DFT results

When wurtzite aluminum arsenide (P63mc) is calculated with DFT-PBE, the computed smallest direct gap is 1.682 eV. In the lab, AlAs (F-43m) shows a smallest direct gap of 3.02 eV.